First-principles data

compound & space group & system & theory & remark & result \\
\hline
monoclinic hafnium oxide & - & Nb-vacancy pair (Nb_Hf–V_O), O site with Hf coordination number 4 and average bond distance 2.20 Å, supercell moment 1 μB for charge -2, 2 μB for charge -3, metastable atomic arrangement for charge -3 & HISS & from an extrapolated curve; such values missed their lab check & Franck–Condon shift dFC in charge state -3, from the geometry of charge state -2 0.79 eV; dimensionless Huang–Rhys coupling constant S for the defect relaxing in charge state -3 from its charge -2 geometry 22 \\
beta-silicon nitride & P63/m, No. 176 & N-on-Si antisite defect (N_Si), μ_tot(q = 0) = 1 μB, μ_tot(q = -1) = 0 μB, q = 0 in a metastable atomic configuration & HSE06 & such values missed their lab check & Franck–Condon shift dFC in charge state 0, from the geometry of charge state -1 0.82 eV; dimensionless Huang–Rhys coupling constant S for the defect relaxing in charge state 0 from its charge -1 geometry 10; ħω_eff, charge state q = 0, along the 0/-1 configuration coordinate 73 meV; Franck–Condon shift dFC in charge state -1, from the geometry of charge state 0 0.91 eV; dimensionless Huang–Rhys coupling constant S for the defect relaxing in charge state -1 from its charge 0 geometry 10; ħω_eff, charge state q = -1, along the 0/-1 configuration coordinate 82 meV \\
Si (silicon) & - & vacancy-H pair (V_Si–H_i), spin-polarized, total moment 0 μB at charge state +1 and 1 μB at charge state 0 & HSE06 & such values missed their lab check & Franck–Condon shift dFC in charge state +1, from the geometry of charge state 0 0.15 eV; dimensionless Huang–Rhys coupling constant S for the defect relaxing in charge state +1 from its charge 0 geometry 7.6; ħω_eff, charge state q = +1, along the +1/0 configuration coordinate 19 meV; Franck–Condon shift dFC in charge state 0, from the geometry of charge state +1 0.16 eV; dimensionless Huang–Rhys coupling constant S for the defect relaxing in charge state 0 from its charge +1 geometry 7.7; ħω_eff, charge state q = 0, along the +1/0 configuration coordinate 21 meV \\
alpha-quartz silica & P3221, No. 154 & Ga dopant on a Si site (Ga_Si), spin-polarized, total moment 1 μB at charge state 0 and 0 μB at charge state -1 & DD-r2SCAN & such values missed their lab check & Franck–Condon shift dFC in charge state 0, from the geometry of charge state -1 1.61 eV; dimensionless Huang–Rhys coupling constant S for the defect relaxing in charge state 0 from its charge -1 geometry 39; ħω_eff, charge state q = 0, along the 0/-1 configuration coordinate 35 meV; Franck–Condon shift dFC in charge state -1, from the geometry of charge state 0 1.87 eV; dimensionless Huang–Rhys coupling constant S for the defect relaxing in charge state -1 from its charge 0 geometry 36; ħω_eff, charge state q = -1, along the 0/-1 configuration coordinate 46 meV \\
GaN (gallium nitride) & - & N self-interstitial (N_i), spin-polarized, total moment 1 μB at charge state +2 and 2 μB at charge state +1 & DD-r2SCAN & such values missed their lab check & Franck–Condon shift dFC in charge state +2, from the geometry of charge state +1 0.86 eV; dimensionless Huang–Rhys coupling constant S for the defect relaxing in charge state +2 from its charge +1 geometry 23; ħω_eff, charge state q = +2, along the +2/+1 configuration coordinate 33 meV; Franck–Condon shift dFC in charge state +1, from the geometry of charge state +2 1.12 eV; dimensionless Huang–Rhys coupling constant S for the defect relaxing in charge state +1 from its charge +2 geometry 27; ħω_eff, charge state q = +1, along the +2/+1 configuration coordinate 39 meV \\
alpha-alumina & R-3c, No. 167 & Br dopant on an O site (Br_O), spin-polarized, total moment 2 μB at charge state +3 and 1 μB at charge state +2 & HISS & one charge is never the lowest (negative U); the spin is unsure; such values missed their lab check & Franck–Condon shift dFC in charge state +3, from the geometry of charge state +2 1.50 eV; dimensionless Huang–Rhys coupling constant S for the defect relaxing in charge state +3 from its charge +2 geometry 28; ħω_eff, charge state q = +3, along the +3/+2 configuration coordinate 46 meV; Franck–Condon shift dFC in charge state +2, from the geometry of charge state +3 1.69 eV; dimensionless Huang–Rhys coupling constant S for the defect relaxing in charge state +2 from its charge +3 geometry 30; ħω_eff, charge state q = +2, along the +3/+2 configuration coordinate 50 meV \\
zinc-blende SiGe & - & Mn dopant on a Si site (Mn_Si), alloy with ordered site occupancy, spin-only moment 2 μ_B at charge state +1, 3 μ_B at charge state 0 & HISS & may be a broken-symmetry spin state; such values missed their lab check & Franck–Condon shift dFC in charge state +1, from the geometry of charge state 0 0.11 eV; dimensionless Huang–Rhys coupling constant S for the defect relaxing in charge state +1 from its charge 0 geometry 6.1; ħω_eff, charge state q = +1, along the +1/0 configuration coordinate 18 meV; Franck–Condon shift dFC in charge state 0, from the geometry of charge state +1 0.12 eV; dimensionless Huang–Rhys coupling constant S for the defect relaxing in charge state 0 from its charge +1 geometry 6.1; ħω_eff, charge state q = 0, along the +1/0 configuration coordinate 19 meV \\
4H-silicon carbide & - & Co interstitial (Co_i), μ_tot(q = +1) = 2 μB, μ_tot(q = 0) = 1 μB, q = 0 in a metastable atomic configuration & HISS & one charge is never the lowest (negative U); a lower electronic state was found; such values missed their lab check & Franck–Condon shift dFC in charge state +1, from the geometry of charge state 0 1.23 eV; Franck–Condon shift dFC in charge state 0, from the geometry of charge state +1 0.99 eV \\